Simulation summary

The metal atom (of those within 4 Å) whose 1s level changes most at interstitial H (charge +1) in amorphous In-Ga-Zn oxide (In:Ga:Zn = 5:1:6) was studied in r2SCAN ΔSCF (remark: not checked against measurements; a learned potential made the glass; some sites include a lasting rearrangement of the glass), where its site-to-site variation (1σ) in the In 3d core-level shift across the 8 sites where the atom in question is In equals 0.32 eV and its site-to-site variation (1σ) in the Zn 2p core-level shift across the 8 sites where the atom in question is Zn equals 0.34 eV.
Within LAK ΔSCF on r2SCAN geometries, the nearest metal to an H on metal at interstitial H (charge -1) in amorphous In-Ga-Zn-O (In:Ga:Zn = 4:1:1) (remark: not checked against measurements; a learned potential made the glass; some sites aren't minima in HSE06; some sites include a lasting rearrangement of the glass; most sites probably have a lower form) is found to have a site-to-site variation (1σ) in the In 3d core-level shift across the 11 sites where the atom in question is In of 0.19 eV.
A metal with a share of the trapped electrons at an O vacancy holding one H (charge -1; with two electrons trapped on metals) in amorphous In-Ga-Zn-O (In:Ga:Zn = 1:4:1) was studied in r2SCAN ΔSCF (remark: not checked against measurements; a learned potential made the glass; some sites include a lasting rearrangement of the glass; most sites are probably less stable than at charge +1), where its site-to-site variation (1σ) in the In 3d core-level shift across the 4 sites where the atom in question is In equals 0.37 eV.
Within r2SCAN ΔSCF, a metal with a share of the trapped electrons at interstitial H (charge -1; with two electrons trapped on metals) in a-In-Ga-O (cation ratio In:Ga = 3:1) (remark: not checked against measurements; a learned potential made the glass; most sites may ionize in a larger cell; some sites aren't minima in HSE06; some sites include a lasting rearrangement of the glass; most sites are probably less stable than at charge +1) is found to have a site-to-site variation (1σ) in the In 3d core-level shift across the 25 sites where the atom in question is In of 0.25 eV.
Within HSE06 ΔSCF on r2SCAN geometries, a metal with a share of the trapped electrons at an O vacancy holding one H (charge -1; with two electrons trapped on metals) in a-In-Zn-O (cation ratio In:Zn = 1:2) (remark: not checked against measurements; a learned potential made the glass; most sites may ionize in a larger cell; most sites are probably less stable than at charge +1) is found to have a site-to-site variation (1σ) in the In 3d core-level shift across the 7 sites where the atom in question is In of 0.24 eV.
The metal atom (of those within 4 Å) whose 1s level changes most at interstitial H (charge +1) in amorphous In2O3 (a-In2O3) was studied in LAK ΔSCF on r2SCAN geometries (remark: not checked against measurements; a learned potential made the glass; some sites aren't minima in HSE06; some sites include a lasting rearrangement of the glass), where its site-to-site variation (1σ) in the In 3d core-level shift across the 16 sites where the atom in question is In equals 0.27 eV.
The nearest metal to an H on metal at an O vacancy holding one H (charge +1) in amorphous In-Zn oxide (In:Zn = 5:1) was studied in HSE06 ΔSCF on r2SCAN geometries (remark: not checked against measurements; a learned potential made the glass), where its site-to-site variation (1σ) in the In 3d core-level shift across the 4 sites where the atom in question is In equals 0.34 eV.
Within HSE06 ΔSCF on r2SCAN geometries, the metal atom (of those within 4 Å) whose 1s level changes most at an O vacancy (charge +2) in amorphous In-Ga-Zn-O (In:Ga:Zn = 3:2:1) (remark: not checked against measurements; a learned potential made the glass) is found to have a site-to-site variation (1σ) in the In 3d core-level shift across the 4 sites where the atom in question is In of 0.24 eV.
Within HSE06 ΔSCF on r2SCAN geometries, the nearest metal to an H on metal at interstitial H (charge -1) in amorphous InGaZnO4 (a-InGaZnO4) (remark: not checked against measurements; a learned potential made the glass; some sites include a lasting rearrangement of the glass; most sites probably have a lower form) is found to have a site-to-site variation (1σ) in the In 3d core-level shift across the 16 sites where the atom in question is In of 0.22 eV and a site-to-site variation (1σ) in the Zn 2p core-level shift across the 30 sites where the atom in question is Zn of 0.25 eV.
The metal atom (of those within 4 Å) whose 1s level changes most at an O vacancy (charge +2) in amorphous In-Ga-Zn-O (In:Ga:Zn = 2:1:2) was studied in HSE06 ΔSCF on r2SCAN geometries (remark: not checked against measurements; a learned potential made the glass; some sites include a lasting rearrangement of the glass), where its site-to-site variation (1σ) in the In 3d core-level shift across the 9 sites where the atom in question is In equals 0.25 eV and its site-to-site variation (1σ) in the Zn 2p core-level shift across the 5 sites where the atom in question is Zn equals 0.58 eV.
Within LAK ΔSCF on r2SCAN geometries, the nearest metal to an H on metal at an O vacancy holding one H (charge +1) in amorphous In-Ga-Zn-O (In:Ga:Zn = 3:1:1) (remark: not checked against measurements; a learned potential made the glass; some sites include a lasting rearrangement of the glass) is found to have a site-to-site variation (1σ) in the In 3d core-level shift across the 5 sites where the atom in question is In of 0.19 eV.
The metal atom (of those within 4 Å) whose 1s level changes most at an O vacancy (charge +2) in a-In-Zn-O (cation ratio In:Zn = 1:1) was studied in r2SCAN ΔSCF (remark: not checked against measurements; a learned potential made the glass; some sites aren't minima in HSE06; some sites include a lasting rearrangement of the glass), where its site-to-site variation (1σ) in the In 3d core-level shift across the 7 sites where the atom in question is In equals 0.28 eV.
A metal with a share of the trapped electrons at interstitial H (charge -1; with two electrons trapped on metals) in amorphous In-Ga-Zn-O (In:Ga:Zn = 1:3:2) was studied in HSE06 ΔSCF on r2SCAN geometries (remark: not checked against measurements; a learned potential made the glass; some sites may ionize in a larger cell; some sites include a lasting rearrangement of the glass; most sites are probably less stable than at charge +1), where its site-to-site variation (1σ) in the In 3d core-level shift across the 14 sites where the atom in question is In equals 0.27 eV.